| crystal | symmetry | system | method | result | experiment |
|---|---|---|---|---|---|
| hexagonal close-packed Pd | - | -1% biaxial strain in the (10-10) plane | r²SCAN | average DOS within approximately ±0.2 eV of the Fermi level 2.247 states/eV per atom; strain energy E$_s$ 1.677 meV atom⁻¹; ⟨σ$_∥$⟩ (tension positive) -1.670 GPa | - |
| Tl$_3$AsSe$_3$ | R3m, no. 160 | - | GW (G0W0 from PBE) | calculated direct band gap 1.223 eV | band gap = 1.3 eV |